1. Ru (elemental ruthenium) in P63/mmc, niobium solute on a ruthenium site at an edge ⟨a⟩ dislocation on the basal plane, Burgers vector b = 1/3⟨11-20⟩, dislocation line ∥ ⟨1-100⟩, glide plane (0001), defect spacing along the line 9.3 Å: PBEsol dNN(Nb) in the bulk 2.66 angstrom, Löwdin partial charge of Nb in bulk material 0.15 e
2. Au in Fm-3m, Nb on Au's site at the 1/2⟨110⟩ 60° dislocation, Burgers vector 1/2⟨110⟩, line along ⟨110⟩, glide plane (111), one defect per 8.7 Å of line: PBEsol dNN(Nb) in the bulk 2.85 angstrom, Löwdin partial charge of Nb in bulk material -0.12 e